formula  system  functional  remark  result
amorphous SiO2 with 4.1 OH per nm²  reaction [C2H3O2]* + Hf(OiPr)4 → OiPr* + [C2H3O2]Hf(OiPr)3 (Hf(OiPr)4 = tetraisopropoxohafnium) at a full inhibitor layer of acetic acid (bound by AcOH + OH* → C2H3O2* + H2O; 3.4 per nm²), less one molecule per cell,, 1.45 nm² cell, gas at 10 Pa  transition-state theory on r2SCAN+rVV10  not checked against measurements; an unconfirmed saddle; one patch of a glass that a learned potential made; the slab has a lower form; with estimated vibrations  log10(r_net / s⁻¹) per site at 150 °C, competing reactions neglected 1.4; log10(r_net / s⁻¹) per site at 250 °C, competing reactions neglected 2.3; log10(r_net / s⁻¹) per site at 350 °C, competing reactions neglected 1.1
clean ruthenium (0001) surface  reaction Ru(tmm)(CO)3 → C7H5O3Ru* + H* (by C-H scission; Ru(tmm)(CO)3 = tricarbonyl(trimethylenemethane)ruthenium) at a full inhibitor layer of hexanethiol (bound by HexSH → C6H13S* + ½ H2; 5.7 per nm²), less one molecule per cell,, lateral cell area 1.57 nm², under 10 Pa of gas  transition-state theory on rev-vdW-DF2//r2SCAN+rVV10  not checked against measurements; assumes that the H is carried off; with estimated vibrations  log10(r_net / s⁻¹) per site at 150 °C, competing reactions neglected -13.0; log10(r_net / s⁻¹) per site at 250 °C, competing reactions neglected -10.7; log10(r_net / s⁻¹) per site at 350 °C, competing reactions neglected -9.2
bare Cu(111)  reaction Co(CO)3(NO) → Co(CO)3* + NO*, 0.88 nm² cell, gas at 10 Pa  transition-state theory on optB88-vdW//r2SCAN+rVV10  r2SCAN+rVV10 missed its lab check on sticking probabilities; a structure isn't fully relaxed; the product can fall back, so it assumes a further step that takes 1 s; with estimated vibrations  log10(r_net / s⁻¹) per site at 150 °C, competing reactions neglected -3.5; log10(r_net / s⁻¹) per site at 250 °C, competing reactions neglected -5.3; log10(r_net / s⁻¹) per site at 350 °C, competing reactions neglected -6.5; log10(r_net / s⁻¹) per site at 450 °C, competing reactions neglected -7.4
NH2/NH3-terminated AlN(0001), with NH2 on 3/4 and NH3 on 1/4 of the topmost Al atoms  reaction N-H* + Mo(C6H6)2 → N-Mo(C6H6)(C6H6·H)*, lateral cell area 1.00 nm², under 10 Pa of gas  transition-state theory on r2SCAN+rVV10  this method missed its lab check on sticking probabilities; a lower path may exist; a structure isn't fully relaxed; an upper limit; other bonds change too; the polar slab has an unscreened field; the product can fall back, so it assumes a further step that takes 1 s; with estimated vibrations  log10(r_net / s⁻¹) per site at 150 °C, competing reactions neglected -36.0; log10(r_net / s⁻¹) per site at 250 °C, competing reactions neglected -30.4; log10(r_net / s⁻¹) per site at 350 °C, competing reactions neglected -27.6; log10(r_net / s⁻¹) per site at 450 °C, competing reactions neglected -25.6
F-terminated amorphous HfO2 (6.7 F nm⁻²)  reaction F* + BuSH → SBu* + HF (BuSH = butanethiol), lateral cell area 1.19 nm², under 10 Pa of gas  transition-state theory on HSE06-D3(BJ)//r2SCAN+rVV10  r2SCAN+rVV10 missed its lab check on sticking probabilities; includes a rearrangement of the surface; one patch of a glass that a learned potential made; other bonds change too; the slab has a lower form  log10(r_net / s⁻¹) per site at 150 °C, competing reactions neglected -5.4; log10(r_net / s⁻¹) per site at 250 °C, competing reactions neglected -2.0; log10(r_net / s⁻¹) per site at 350 °C, competing reactions neglected -1.5; log10(r_net / s⁻¹) per site at 450 °C, competing reactions neglected -1.3
bare W(110)  reaction HfCp(NMe2)3 → C11H22HfN3* + H* (by C-H scission; HfCp(NMe2)3 = (cyclopentadienyl)tris(dimethylamido)hafnium) at a full inhibitor layer of bis(dimethylamino)dimethylsilane (bound by SiMe2(NMe2)2 → SiC4H12N* + C2H6N*; 1.3 per nm²), less one molecule per cell,, 1.48 nm² cell, gas at 10 Pa  transition-state theory on rev-vdW-DF2//r2SCAN+rVV10  not checked against measurements; an unconfirmed saddle; assumes that the H is carried off; with estimated vibrations  log10(r_net / s⁻¹) per site at 150 °C, competing reactions neglected 4.1; log10(r_net / s⁻¹) per site at 250 °C, competing reactions neglected 4.1; log10(r_net / s⁻¹) per site at 350 °C, competing reactions neglected 3.9
amorphous Al2O3 with 7.2 OH per nm²  reaction O-H* + MoO2Cl2 → O-MoO2Cl* + HCl at a full inhibitor layer of butylphosphonic acid (bound by BuPO3H2 + OH* → PC4H10O3* + H2O; 5.4 per nm²), less one molecule per cell,, 1.11 nm² cell, gas at 10 Pa  transition-state theory on HSE06-D3(BJ)//r2SCAN+rVV10  not checked against measurements; a higher saddle may lie on the way; one patch of a glass that a learned potential made; the reference layer relaxed to a lower form; the slab has a lower form; with estimated vibrations  log10(r_net / s⁻¹) per site at 250 °C, competing reactions neglected 1.3; log10(r_net / s⁻¹) per site at 400 °C, competing reactions neglected 0.7; log10(r_net / s⁻¹) per site at 550 °C, competing reactions neglected 0.4
amorphous TiO2 with 4.1 OH per nm²  reaction Hf(MeCp)2Me2 → Hf(MeCp)2Me* + Me* (Hf(MeCp)2Me2 = dimethylbis(methylcyclopentadienyl)hafnium), 1.46 nm² cell, gas at 10 Pa  transition-state theory on r2SCAN+rVV10  this method missed its lab check on sticking probabilities; a lower path may exist; one patch of a glass that a learned potential made; the path runs on past a lower product; the product can fall back, so it assumes a further step that takes 1 s; the saddle may be that of another motion; with estimated vibrations  log10(r_net / s⁻¹) per site at 150 °C, competing reactions neglected -2.8; log10(r_net / s⁻¹) per site at 250 °C, competing reactions neglected -5.2; log10(r_net / s⁻¹) per site at 350 °C, competing reactions neglected -6.9; log10(r_net / s⁻¹) per site at 450 °C, competing reactions neglected -8.1